TiCp(OMe)3 adsorbed on bare Cu(111), coverage 1.14 per nm², intact | r2SCAN+rVV10 | min. d(O–Cu), adsorbate O to surface Cu: 2.13 Å | largest change in Ti-O bond length on adsorption: 0.057 Å | largest change in C-O bond length on adsorption: 0.031 Å | largest change in Ti-C bond length on adsorption: -0.031 Å